PBE predicts that orthorhombic dicobalt silicide (spin-unpolarized) has a density of states within about 0.4 eV of the Fermi level of 1.038 states/eV per atom and an energy relative to the ferromagnetic start of 5.46 meV per Co atom.
PBE gives Ti2Pd3 in Cmcm (remark: doubtful: the average over energy may be far from the value at the Fermi level itself, and can even change the other way) a density of states within about 0.4 eV of the Fermi level of 0.922 states/eV per atom.
PBEsol gives orthorhombic vanadium(IV) oxide in Imma, No. 74 (spins antiparallel between neighbouring (100) planes) a density of states within about 0.4 eV of the Fermi level of 0.417 states/eV per atom, a largest spin moment on one atom of 0.900 μB and an energy relative to the ferromagnetic start of 36.69 meV per V atom.
PBEsol predicts that Zr10AlPb6Sn in P-31m (+1.5% uniaxial strain along [11-20]) has a density of states within about 0.4 eV of the Fermi level of 0.613 states/eV per atom, an energy relative to the unstrained cell of 2.557 meV/atom and a uniaxial stress, positive in tension of 2.477 GPa.
PBEsol predicts that monoclinic SnSi2 in Cm, No. 8 (using the GeSi2 cell parameters) has a density of states within about 0.4 eV of the Fermi level of 0.082 states/eV per atom, a shear modulus (Hill average) of 24.75 GPa and a Young's modulus (Hill average) of 68.67 GPa.
LDA predicts that rhombohedral CaCr4S8 in R-3m, No. 166 (FM ordering) (remark: doubtful) has a density of states within about 0.4 eV of the Fermi level of 0.552 states/eV per atom and a spin polarisation near the Fermi level of 91.14 %.
optB88-vdW predicts that trigonal CoPtCu in P3m1, No. 156 (remark: not the ground state) has a density of states within about 0.4 eV of the Fermi level of 1.077 states/eV per atom and a largest spin moment on one atom of 1.751 μB.
PBEsol predicts that orthorhombic Y3ReB7 in Cmcm, No. 63 (under biaxial strain of -2.4% in the (001) plane) has a density of states within about 0.4 eV of the Fermi level of 0.287 states/eV per atom, an energy relative to the unstrained cell of 17.46 meV/atom and a mean in-plane stress, positive in tension of -10.19 GPa.
PBE predicts that cubic FeNi2O4 in Fd-3m, No. 227 (remark: doubtful) has a density of states within about 0.4 eV of the Fermi level of 0.819 states/eV per atom.
rev-vdW-DF2 gives trigonal ordered SnS1.5Te0.5 in P3m1, No. 156 (under biaxial strain of -2.4% in the (0001) plane) a density of states within about 0.4 eV of the Fermi level of 0.308 states/eV per atom.
r2SCAN+D3(BJ) predicts that monoclinic TaMo3S5Te3 in Pm, No. 6 ([100] axis strained uniaxially by +0.8%) has a density of states within about 0.4 eV of the Fermi level of 0.285 states/eV per atom.
PBEsol predicts that orthorhombic ordered FeGe1.5Si0.5 in Fmm2, No. 42 (+1.5% [001]/[010] shear strain) has a density of states within about 0.4 eV of the Fermi level of 0.460 states/eV per atom, a largest spin moment on one atom of 1.188 μB, an energy relative to the unstrained cell of 1.240 meV/atom and a shear stress of 1.966 GPa.
PBE predicts that monoclinic ordered W0.25Mo0.75Te2 in Pm, No. 6 has a density of states within about 0.4 eV of the Fermi level of 0.354 states/eV per atom.
r²SCAN predicts that rhombohedral NbSi6C7 in R3m, No. 160 has a density of states within about 0.4 eV of the Fermi level of 0.161 states/eV per atom.
PBE+D3(BJ) gives SbB7N8 in Pmm2 a density of states within about 0.4 eV of the Fermi level of 0.154 states/eV per atom.
revPBE predicts that monoclinic ordered Nb0.5Ta0.5VO4 in Pm, No. 6 has a density of states within about 0.4 eV of the Fermi level of 0.379 states/eV per atom, a spin polarisation near the Fermi level of 77.57 % and a largest spin moment on one atom of 1.783 μB.
SCAN predicts that monoclinic Hf4CN3 in C2/m, No. 12 (ordered, space group C2/m, 38% unlike pairs) has a density of states within about 0.4 eV of the Fermi level of 0.242 states/eV per atom.
r²SCAN gives trigonal Pb2Si4C5Ge in P3m1, No. 156 a density of states within about 0.4 eV of the Fermi level of 0.130 states/eV per atom.
PW91 gives trigonal ordered W0.5Mo0.5Al5 in P312, No. 149 (external pressure of 4 GPa) a density of states within about 0.4 eV of the Fermi level of 0.176 states/eV per atom.
vdW-DF-cx gives tetragonal Re3MoO12 in I4mm, No. 107 (external pressure of 6 GPa) (remark: doubtful) a density of states within about 0.4 eV of the Fermi level of 0.182 states/eV per atom.
As measured, unstrained MnAu (body-centred tetragonal, c/a < 1, P4/mmm) has an ordered moment of 4.2 μB (for Mn). WC predicts that beta-MnAu (under biaxial strain of +1.5% in the (111) plane) has a density of states within about 0.4 eV of the Fermi level of 0.591 states/eV per atom and a largest spin moment on one atom of 3.959 μB.
MS2 predicts that triclinic ZrW3O8 in P1, No. 1 (using the Hf3ZrO8 cell parameters) has a density of states within about 0.4 eV of the Fermi level of 0.576 states/eV per atom.
MS2 predicts that tetragonal CsMnP in P4/nmm, No. 129 (spin-unpolarized) has a density of states within about 0.4 eV of the Fermi level of 1.153 states/eV per atom.
rev-vdW-DF2 gives rhombohedral Sn3Ge2C9 in R3m, No. 160 (external pressure of 1.5 GPa) a density of states within about 0.4 eV of the Fermi level of 0.123 states/eV per atom.
LDA predicts that hexagonal VSeTe in P-6m2, No. 187 (ordered, space group P-6m2, 30% unlike pairs) has a density of states within about 0.4 eV of the Fermi level of 0.821 states/eV per atom, a spin polarisation near the Fermi level of -10.06 % and a largest spin moment on one atom of 0.433 μB.
r²SCAN gives IrPt7Si8 in Pm (+3% biaxial strain in the (100) plane, other dimensions held) a density of states within about 0.4 eV of the Fermi level of 0.253 states/eV per atom, an energy relative to the unstrained cell of 35.24 meV/atom and a mean in-plane stress, positive in tension of 11.49 GPa.
rev-vdW-DF2 predicts that trigonal GeBi2Ga2Te7 in P3m1, No. 156 (external pressure of 3 GPa) (remark: doubtful: the average over energy may be far from the value at the Fermi level itself, and can even change the other way) has a density of states within about 0.4 eV of the Fermi level of 0.366 states/eV per atom.
RPBE gives hexagonal Ti2MoAlC2 in P6_3mc, No. 186 a density of states within about 0.4 eV of the Fermi level of 0.366 states/eV per atom.
optB88-vdW predicts that monoclinic TaWSe4 in C2/m, No. 12 (under biaxial strain of +1.5% in the (100) plane) (remark: doubtful) has a density of states within about 0.4 eV of the Fermi level of 0.458 states/eV per atom.
rev-vdW-DF2 gives orthorhombic VNi3Si8 in Cmmm, No. 65 a density of states within about 0.4 eV of the Fermi level of 0.438 states/eV per atom.
LDA predicts that GaInNSb in P3m1 (at 1.5 GPa) has a density of states within about 0.4 eV of the Fermi level of 0.284 states/eV per atom.
LDA predicts that monoclinic ordered Hf0.25Zr0.25Ti0.5Si2 in Cm, No. 8 (external pressure of 8 GPa) has a density of states within about 0.4 eV of the Fermi level of 0.263 states/eV per atom.